First-principles data

At the r²SCAN level, BaRuPoO6 (P312) shows a density-of-states mass of conduction electrons of 14 m0, a N_C (300 K) of 1.3e+21 per cm³, a spacing of the two lowest conduction bands in the spin channel of the CBM of 0.00 eV, a hole effective mass of 2.2 m0, a density-of-states mass m_d* for holes of 4.2 m0 and a N_V (300 K) of 2.2e+20 per cm³. At the r²SCAN level, Fe3NiRh4 (Pmmm) shows an electric field gradient V_zz at Ni of -2.83 ×10²¹ V/m², a η of the EFG at Ni of 0.50, an absolute value of the nuclear quadrupole coupling constant of nickel of 11.1 MHz and a highest ν_NQR(Ni) of 5.76 MHz. According to r²SCAN, Li2SO4 (Cmcm) has a G of 34.4 GPa, a Young's modulus E of 87.1 GPa, a Poisson coefficient of 0.27, a calculated density of 2.69 g/cc, an inverse volume compressibility of 61.8 GPa and an A_U of 0.68. In experiments on Li2SO4 (P21/c), the density is 2.2 g/cm³. In experiments on Li2SO4 (fcc, Fm-3m), the bulk modulus is 19.7 GPa (single crystal, 920 K, from elastic constants, Brillouin scattering). According to HSE06, EuAgTiO4 (Pbcm) has a calculated band gap E_g of 3.00 eV. At the HSE06 level, Rb3CaMn2F9 (P-3m1) shows a calculated band gap E_g of 5.50 eV. According to r²SCAN, Cu2Au3Ga (Cmmm) has a reflectance at a wavelength of 450 nm of 53 %, a reflectance at a wavelength of 550 nm of 61 %, a reflectance at a wavelength of 633 nm of 81 % and a reflectance at a wavelength of 650 nm of 83 %. According to r2SCAN+U, K2Fe(SO4)2·6H2O Tutton salt has a density-of-states mass of conduction electrons of 11 m0, a N_C (300 K) of 9.8e+20 per cm³, a spacing of the two lowest conduction bands in the spin channel of the CBM of 0.00 eV, an energy distance to the bottom of the conduction band of opposite spin of 0.01 eV, a density-of-states mass m_d* for holes of 23 m0 and a N_V (300 K) of 2.8e+21 per cm³. According to r²SCAN, Ca2AuSn3 (Fmmm) has a ρλ product along the least favorable axis of 70.5 ×10⁻¹⁶ Ω m². According to r²SCAN, La2MgVN (P4/mmm) has an average volume per atom of 22.8 Å3/atom. According to r2SCAN+rVV10, C6N3S2F8 (P-1) has a density-of-states mass of conduction electrons of 5.0 m0, a N_C (300 K) of 2.8e+20 per cm³, a splitting between the lowest and second-lowest conduction bands of 0.83 eV, a hole effective mass of 4.8 m0, a density-of-states mass m_d* for holes of 5.0 m0 and a N_V (300 K) of 2.8e+20 per cm³. According to HSE06, Co6O5F7 (P1) has a calculated band gap E_g of 1.72 eV. According to r²SCAN, LiAcAsH (P4/nmm) has a basal-plane hole effective mass of 1.6 m0 and an effective mass of holes in the c direction of 0.21 m0. According to r2SCAN+rVV10, LiBaLaS3 (Pnma) has a number of 5p electrons per barium atom in filled states of 6.0, a centroid of the occupied Ba 5p PDOS (E_VBM = 0) of -11.87 eV, a number of 5d electrons per lanthanum atom in filled states of 1.8, a number of 4f electrons per lanthanum atom in filled states of 0.2, a centroid of the occupied La 4f PDOS (E_VBM = 0) of -1.06 eV and a number of 3p electrons per sulfur atom in filled states of 5.1. At the r2SCAN+rVV10 level, Ba2PoF2 (I4/mmm) shows a basal-plane hole effective mass of 0.50 m0. According to r2SCAN+rVV10, InBrCl2 (P-1) has a ΔH_f of -1.31 eV per atom. According to r²SCAN, CeGdCu2O2S2 (P4mm) has a local magnetic moment on Ce of -0.91 μB and a local magnetic moment on Gd of 6.84 μB.